Computed values

formula	symmetry	method	abs. cross section per particle volume (small sphere in water, 400–700 nm) [μm²/μm³]	abs. cross section per particle volume (small sphere in water, 700–1350 nm) [μm²/μm³]
Y2Pd2Zn3	C2/m, #12	r²SCAN	25	4.8
NiRh4Zn2Ge	P4/mmm	r²SCAN	14	4.4
TaW3	Immm	r²SCAN	12	4.3
Sr5AuIn4	P4/mmm, #123	r²SCAN	33	6.4
MoPt6Ga	P4/mmm, #123	r²SCAN	8.1	3.0
TaCrMnGa	F-43m, #216	r²SCAN	7.2	2.8
Sc2Rh4ZnIn	P4/mmm, #123	r²SCAN	17	4.9
Ba2Zn2GeSi	P-6m2, #187	r²SCAN	14	4.3
HfTiMoAl	F-43m, #216	r²SCAN	11	3.7
SrCa2LaTe4	P2/m, #10	r²SCAN+rVV10	1.8	11
HfTaTe4	P2/m, #10	r²SCAN+rVV10	17	9.1
LaY2Ru2	P4/mbm, #127	r²SCAN	12	3.6
La2ZnBi4	P-4m2, #115	r²SCAN+rVV10	12	7.5
Pd5Pt2Cu	Immm, #71	r²SCAN	14	2.3
Zr3Ga	Pm-3n, #223	r²SCAN	15	4.0
Ca3Zn2Bi4	C2/m, #12	r²SCAN+rVV10	7.9	3.5